Rh2Be (space group I4/mmm) was studied in r²SCAN, where its density equals 10.22 g/cm³, its cohesive energy equals 5.27 eV/atom and its states at Fermi level equals 1.031 per eV per atom.

Within r2SCAN+rVV10, tetragonal AgPb2BS4 (space group I-42m, tetragonal) (gap: HSE06, wavelength: 589, thickness: 500) is found to have a theoretical Kane energy of the transition across the least direct gap of 0.00 eV.